Q: What does PBE+D3(BJ) give for P substituting for Se (next to 2 Hf and 1 Zr) in HfZrSe4 (space group P21/m) (6.25% P)?
A: The computed gap between filled and empty levels is 0.000 eV.

When bulk GaP (zincblende, F-43m) is measured, the band gap is 2.3 eV (300 K).
Q: What does HSE06@PBE give for a 3C-GaP(110) slab (15.4 Å thick film)?
A: The computed band gap is 1.74 eV.